Calculated properties

cubic Ba15SrBi8Al8O48 (#216) by r²SCANh => mass density 7.54 g/cm3, energy relative to competing phases 34 meV/atom
orthorhombic Sr3Bi2O (#63) by r²SCAN+rVV10 => mass density 6.31 g/cm3, energy relative to competing phases 40 meV/atom, cohesive energy of the solid 3.95 eV per atom, total density of states (TDOS) at E_F 0.15 per eV per atom
tetragonal OsBe2 (#139) by r²SCAN => mass density 11.34 g/cm3, cohesive energy of the solid 5.34 eV per atom, total density of states (TDOS) at E_F 0.522 per eV per atom
tetragonal Cs2K2PdPtC4 (#92) by r²SCAN => mass density 4.35 g/cm3, energy relative to competing phases 32 meV/atom, cohesive energy of the solid 4.42 eV per atom
rhombohedral Mg3Sb4Si(BF4)4F18 (#146) by r²SCAN+rVV10 => mass density 3.63 g/cm3, cohesive energy of the solid 4.73 eV per atom
BS (C2/m) by optB86b-vdW => mass density 2.53 g/cm3, energy relative to competing phases -65 meV/atom
BeAl2C2 (P63/mmc) by r²SCAN => mass density 2.86 g/cm3, cohesive energy of the solid 5.36 eV per atom
tetragonal Sr2La (#129) by revTPSS => mass density 3.69 g/cm3, total density of states (TDOS) at E_F 1.39 per eV per atom
monoclinic Nb5TcNi2B6 (#8) by r²SCAN => mass density 8.08 g/cm3, energy relative to competing phases 26 meV/atom, cohesive energy of the solid 6.75 eV per atom, total density of states (TDOS) at E_F 0.45 per eV per atom
C15 ZrCr2 (Fd-3m) by GGA-PBEsol => mass density 7.40 g/cm3, energy relative to competing phases -37 meV/atom, total density of states (TDOS) at E_F 0.60 per eV per atom [measured: ZrCr2 (phase not stated): density 6.8 g/cm³]
tetragonal ordered ZnSe0.25S0.75 (#121) by r²SCAN => mass density 4.46 g/cm3, energy relative to competing phases 6 meV/atom, cohesive energy of the solid 3.10 eV per atom
Al3Te5 (Pnnm) by r²SCAN => mass density 4.48 g/cm3, energy relative to competing phases 36 meV/atom, cohesive energy of the solid 3.26 eV per atom